DFT results

According to optB88-vdW//rev-vdW-DF2, the reaction Ru(cod)(CO)3* → Ru(CO)3* + cod* on Ru(0001) precovered with 10.1 H per nm² (1.59 nm² cell, cod: 1,5-cyclooctadiene) (remark: the same calculation in rev-vdW-DF2 missed its lab check on clean surfaces' barriers; the search may have missed a lower arrangement of the layer; only an estimate, as no saddle converged) has a transition-state energy relative to the gas-phase reactant of -0.73 eV and a change in transition-state energy from the clean surface, with both energies relative to the gas of 0.99 eV. According to optB88-vdW//rev-vdW-DF2, the reaction Rh(C2H4)2(acac)* → Rh(CH3C(O)CHC(CH2)O)(C2H4)2* + H* on Rh(111) precovered with 7.6 CO per nm² (1.57 nm² cell, acac: acetylacetonate) (remark: the same calculation in rev-vdW-DF2 missed its lab check on clean surfaces' barriers; any barrier to entering the layer is left out) has a transition-state energy relative to the gas-phase reactant of -1.15 eV.